{"compound": "Ta4WC5", "space_group": "Immm", "system": "(010) surface, 4.4 Å film", "method": "PET-OMat-S (machine-learned potential)", "γ_surf [J/m²]": 1.25}
{"compound": "monoclinic Nb2WMo2 intermetallic", "space_group": "C2/m", "system": "(001) slab, 8.2 Å thin film", "method": "PET-MAD-S 1.6 (machine-learned potential)", "γ_surf [J/m²]": 3.18}